Crystal & Symmetry & System & Functional & Remark & Result & measured \\
\hline
LuMg$_2$Y$_3$ & No. 5 & - & PBEsol & - & density ρ 4.901 g/cc; average nearest-neighbor distance ⟨d$_{NN}$⟩ 3.340 Å; a-axis lattice constant 10.15 Å; length of lattice vector b 5.882 Å; lattice parameter c 6.503 Å; β (conventional cell) 121.2 deg & - \\
hexagonal graphite (carbon) & - & 2D sheet, 2L & LDA & - & cleavage energy E$_{cl}$ 0.14 J/m^2 & - \\
(001) MnP-type nickel monosilicide surface & No. 62 & 11.2 Å thin film & PBE & - & work function Φ 4.46 eV & NiSi (Pnma): work function 4.82 eV \\
(001) Si$_4$TiZr surface & No. 12 & 7.2 Å thin film & r²SCAN & - & E$_{surf}$ 1.60 J/m^2 & - \\
NiPdSi$_2$ & No. 4 & - & PBE & - & formation enthalpy -0.34 eV per atom & - \\
GeSi & No. 8 & Bi incorporated on the Ge sublattice (Bi$_\text{Ge}$) (site 2 of 6), x_Bi = 5.56% & PBEsol & - & a-axis lattice constant 9.631 Å; length of lattice vector b 3.951 Å; lattice parameter c 15.27 Å; avg. dopant–NN distance (4 neighbors) 2.667 Å; per-atom volume change ΔV/V$_0$ 2.056 % & - \\
S$_4$Se$_4$Sn$_3$Ti & No. 12 & - & PBEsol & - & atomic volume 23.9 Å3/atom & - \\
(110) Ge$_4$NbTi surface & No. 22 & 8.6 Å thin film & LDA & doubtful: it includes the strain energy of another functional's geometry & E$_{surf}$ 2.08 J/m^2 & - \\
Ba2SbVO6 & P4/mmm & neutral H interstitial, 30-atom cell & PBE & - & maximum atomic displacement in the host lattice 0.386 Å & - \\
Ta2O5 & Pbam & - & r²SCAN & - & bulk elastic modulus 21 GPa & - \\
C$_6$Hf$_2$NbTa$_3$ & No. 10 & Mo incorporated on the Ta sublattice (Mo$_\text{Ta}$) (site 1 of 2), substituted fraction x = 1/6 & PET-OMat-S (machine-learned potential) & - & substitutional energy 1.58 eV & - \\
Cd$_2$Mg$_2$SSe$_3$ & No. 8 & - & PBEsol & - & average electron effective mass 0.14 m0 & - \\